{"formula": "a-SiO₂ (4.1 OH/nm²)", "case": "reaction O-[C5H10F3Si]* + MoO2Cl2 → O-MoOCl2(O[C5H10F3Si])* at a full inhibitor layer of (dimethylamino)dimethyl(3,3,3-trifluoropropyl)silane (bound by SiMe2(C2H4CF3)(NMe2) + H* → SiC5H10F3* + C2H7N; 2.1 per nm²), 10 Pa gas pressure, 1.45 nm² cell", "xc": "transition-state theory on optB88-vdW//r2SCAN+rVV10", "remark": "not checked against measurements; an unconfirmed saddle; one patch of a glass that a learned potential made; the product can fall back, so it assumes a further step that takes 1 s; the slab has a lower form; with estimated vibrations", "log10 of the net rate per site in s⁻¹ at 250 °C, ignoring competing reactions": -13.6, "log10 of the net rate per site in s⁻¹ at 400 °C, ignoring competing reactions": -11.7, "log10 of the net rate per site in s⁻¹ at 550 °C, ignoring competing reactions": -12.1}
{"formula": "bare W(110)", "case": "bis(acetylacetonato)dioxomolybdenum adsorbed on a full inhibitor layer of acetylacetone (enol) (bound by Hacac → C5H7O2* + ½ H2; 2.7 per nm²), less one molecule per cell,, 1.48 nm² cell", "xc": "transition-state theory on rev-vdW-DF2//r2SCAN+rVV10", "remark": "not checked against measurements; with estimated vibrations", "activation energy of non-dissociative desorption at 250 °C (Arrhenius) [eV]": 4.26, "log10 k_des (k_des in s⁻¹) for desorption of the intact molecule at 150 °C": -27.9, "log10 k_des (k_des in s⁻¹) for desorption of the intact molecule at 250 °C": -18.1, "log10 k_des (k_des in s⁻¹) for desorption of the intact molecule at 350 °C": -11.6}